gaseous AlCl2(NCO), name: dichloro(isocyanato)aluminium by G0W0@ωB97X-D3(BJ)//ωB97X-D3(BJ) (remark: not checked against measurements) → E_B of occupied level 8 (numbered from the HOMO, degenerate levels grouped) 17.5 eV, E_B of occupied level 9 (numbered from the HOMO, degenerate levels grouped) 19.1 eV, E_B of occupied level 10 (numbered from the HOMO, degenerate levels grouped) 25.6 eV, E_B of occupied level 11 (numbered from the HOMO, degenerate levels grouped) 29.2 eV, E_B of occupied level 12 (numbered from the HOMO, degenerate levels grouped) 34.3 eV
gaseous Ga(dmae), name: (2-dimethylaminoethoxo)gallium by G0W0@ωB97X-D3(BJ)//ωB97X-D3(BJ) (remark: not checked against measurements) → E_B of occupied level 8 (numbered from the HOMO, degenerate levels grouped) 14.4 eV, E_B of occupied level 9 (numbered from the HOMO, degenerate levels grouped) 14.6 eV, E_B of occupied level 10 (numbered from the HOMO, degenerate levels grouped) 15.3 eV, E_B of occupied level 11 (numbered from the HOMO, degenerate levels grouped) 16.3 eV, E_B of occupied level 12 (numbered from the HOMO, degenerate levels grouped) 17.0 eV, E_B of occupied level 13 (numbered from the HOMO, degenerate levels grouped) 19.4 eV
gaseous SbMe2(NEt2), name: (diethylamido)dimethylantimony by G0W0@ωB97X-D3(BJ)//ωB97X-D3(BJ) (remark: not checked against measurements) → E_B of occupied level 8 (numbered from the HOMO, degenerate levels grouped) 13.8 eV, E_B of occupied level 9 (numbered from the HOMO, degenerate levels grouped) 14.0 eV, E_B of occupied level 10 (numbered from the HOMO, degenerate levels grouped) 14.3 eV, E_B of occupied level 11 (numbered from the HOMO, degenerate levels grouped) 14.7 eV, E_B of occupied level 12 (numbered from the HOMO, degenerate levels grouped) 15.5 eV, E_B of occupied level 13 (numbered from the HOMO, degenerate levels grouped) 15.8 eV
gaseous SbCl2(OSiMe3), name: dichloro(trimethylsiloxo)antimony by G0W0@ωB97X-D3(BJ)//ωB97X-D3(BJ) (remark: not checked against measurements) → E_B of occupied level 8 (numbered from the HOMO, degenerate levels grouped) 13.0 eV, E_B of occupied level 9 (numbered from the HOMO, degenerate levels grouped) 13.7 eV, E_B of occupied level 10 (numbered from the HOMO, degenerate levels grouped) 14.1 eV, E_B of occupied level 11 (numbered from the HOMO, degenerate levels grouped) 14.5 eV, E_B of occupied level 12 (numbered from the HOMO, degenerate levels grouped) 14.7 eV, E_B of occupied level 13 (numbered from the HOMO, degenerate levels grouped) 16.1 eV
gaseous AlCl2(NH2), name: amidodichloroaluminium by G0W0@ωB97X-D3(BJ)//ωB97X-D3(BJ) (remark: not checked against measurements) → E_B of occupied level 8 (numbered from the HOMO, degenerate levels grouped) 16.0 eV, E_B of occupied level 9 (numbered from the HOMO, degenerate levels grouped) 17.1 eV, E_B of occupied level 10 (numbered from the HOMO, degenerate levels grouped) 25.0 eV, E_B of occupied level 11 (numbered from the HOMO, degenerate levels grouped) 25.3 eV, E_B of occupied level 12 (numbered from the HOMO, degenerate levels grouped) 26.8 eV
gaseous AlCl2(NEtMe), name: dichloro(ethylmethylamido)aluminium by G0W0@ωB97X-D3(BJ)//ωB97X-D3(BJ) (remark: not checked against measurements) → E_B of occupied level 8 (numbered from the HOMO, degenerate levels grouped) 13.4 eV, E_B of occupied level 9 (numbered from the HOMO, degenerate levels grouped) 14.2 eV, E_B of occupied level 10 (numbered from the HOMO, degenerate levels grouped) 15.0 eV, E_B of occupied level 11 (numbered from the HOMO, degenerate levels grouped) 15.2 eV, E_B of occupied level 12 (numbered from the HOMO, degenerate levels grouped) 16.0 eV, E_B of occupied level 13 (numbered from the HOMO, degenerate levels grouped) 16.8 eV
gaseous SbH2(OMe), name: dihydrido(methoxo)antimony by G0W0@ωB97X-D3(BJ)//ωB97X-D3(BJ) (remark: not checked against measurements) → E_B of occupied level 8 (numbered from the HOMO, degenerate levels grouped) 22.1 eV, E_B of occupied level 9 (numbered from the HOMO, degenerate levels grouped) 30.4 eV
gaseous TeEtCl, name: chloro(ethyl)tellurium by G0W0@ωB97X-D3(BJ)//ωB97X-D3(BJ) (remark: not checked against measurements) → E_B of occupied level 8 (numbered from the HOMO, degenerate levels grouped) 16.0 eV, E_B of occupied level 9 (numbered from the HOMO, degenerate levels grouped) 18.9 eV, E_B of occupied level 10 (numbered from the HOMO, degenerate levels grouped) 21.2 eV, E_B of occupied level 11 (numbered from the HOMO, degenerate levels grouped) 24.6 eV, E_B of occupied level 12 (numbered from the HOMO, degenerate levels grouped) 25.1 eV
gaseous GaCl(NH2)2, name: diamidochlorogallium by G0W0@ωB97X-D3(BJ)//ωB97X-D3(BJ) (remark: not checked against measurements) → E_B of occupied level 8 (numbered from the HOMO, degenerate levels grouped) 16.8 eV, E_B of occupied level 9 (numbered from the HOMO, degenerate levels grouped) 24.4 eV, E_B of occupied level 10 (numbered from the HOMO, degenerate levels grouped) 25.8 eV, E_B of occupied level 11 (numbered from the HOMO, degenerate levels grouped) 26.7 eV, E_B of occupied level 12 (numbered from the HOMO, degenerate levels grouped) 26.7 eV, E_B of occupied level 13 (numbered from the HOMO, degenerate levels grouped) 27.3 eV
gaseous GaCl3(PMe3), name: trichloro(trimethylphosphine)gallium by G0W0@ωB97X-D3(BJ)//ωB97X-D3(BJ) (remark: not checked against measurements) → E_B of occupied level 8 (numbered from the HOMO, degenerate levels grouped) 15.0 eV, E_B of occupied level 9 (numbered from the HOMO, degenerate levels grouped) 15.0 eV, E_B of occupied level 10 (numbered from the HOMO, degenerate levels grouped) 15.5 eV, E_B of occupied level 11 (numbered from the HOMO, degenerate levels grouped) 16.2 eV, E_B of occupied level 12 (numbered from the HOMO, degenerate levels grouped) 16.7 eV, E_B of occupied level 13 (numbered from the HOMO, degenerate levels grouped) 19.3 eV
gaseous Sn(acac)2, name: bis(acetylacetonato)tin by G0W0@ωB97X-D3(BJ)//ωB97X-D3(BJ) (remark: not checked against measurements) → E_B of occupied level 8 (numbered from the HOMO, degenerate levels grouped) 13.4 eV, E_B of occupied level 9 (numbered from the HOMO, degenerate levels grouped) 13.6 eV, E_B of occupied level 10 (numbered from the HOMO, degenerate levels grouped) 13.9 eV, E_B of occupied level 11 (numbered from the HOMO, degenerate levels grouped) 14.3 eV, E_B of occupied level 12 (numbered from the HOMO, degenerate levels grouped) 14.5 eV, E_B of occupied level 13 (numbered from the HOMO, degenerate levels grouped) 14.5 eV
gaseous GaH(NH2)2, name: diamidohydridogallium by G0W0@ωB97X-D3(BJ)//ωB97X-D3(BJ) (remark: not checked against measurements) → E_B of occupied level 8 (numbered from the HOMO, degenerate levels grouped) 25.4 eV, E_B of occupied level 9 (numbered from the HOMO, degenerate levels grouped) 25.9 eV, E_B of occupied level 10 (numbered from the HOMO, degenerate levels grouped) 26.6 eV, E_B of occupied level 11 (numbered from the HOMO, degenerate levels grouped) 26.7 eV
gaseous Cl2O, name: dichlorine monoxide by G0W0@ωB97X-D3(BJ)//ωB97X-D3(BJ) (remark: not checked against measurements) → E_B of occupied level 8 (numbered from the HOMO, degenerate levels grouped) 24.2 eV, E_B of occupied level 9 (numbered from the HOMO, degenerate levels grouped) 27.2 eV, E_B of occupied level 10 (numbered from the HOMO, degenerate levels grouped) 34.0 eV
gaseous SbCl2I, name: dichloroiodoantimony by G0W0@ωB97X-D3(BJ)//ωB97X-D3(BJ) (remark: not checked against measurements) → E_B of occupied level 8 (numbered from the HOMO, degenerate levels grouped) 13.9 eV, E_B of occupied level 9 (numbered from the HOMO, degenerate levels grouped) 18.0 eV, E_B of occupied level 10 (numbered from the HOMO, degenerate levels grouped) 21.8 eV, E_B of occupied level 11 (numbered from the HOMO, degenerate levels grouped) 25.0 eV, E_B of occupied level 12 (numbered from the HOMO, degenerate levels grouped) 25.7 eV
gaseous [AlBr3]2, name: aluminium tribromide dimer by G0W0@ωB97X-D3(BJ)//ωB97X-D3(BJ) (remark: not checked against measurements) → E_B of occupied level 8 (numbered from the HOMO, degenerate levels grouped) 14.1 eV, E_B of occupied level 9 (numbered from the HOMO, degenerate levels grouped) 15.8 eV, E_B of occupied level 10 (numbered from the HOMO, degenerate levels grouped) 24.2 eV, E_B of occupied level 11 (numbered from the HOMO, degenerate levels grouped) 25.4 eV, E_B of occupied level 12 (numbered from the HOMO, degenerate levels grouped) 25.9 eV
gaseous InMe2(iBu), name: isobutyldimethylindium by G0W0@ωB97X-D3(BJ)//ωB97X-D3(BJ) (remark: not checked against measurements) → E_B of occupied level 8 (numbered from the HOMO, degenerate levels grouped) 13.8 eV, E_B of occupied level 9 (numbered from the HOMO, degenerate levels grouped) 14.8 eV, E_B of occupied level 10 (numbered from the HOMO, degenerate levels grouped) 15.7 eV, E_B of occupied level 11 (numbered from the HOMO, degenerate levels grouped) 18.3 eV, E_B of occupied level 12 (numbered from the HOMO, degenerate levels grouped) 21.2 eV, E_B of occupied level 13 (numbered from the HOMO, degenerate levels grouped) 21.5 eV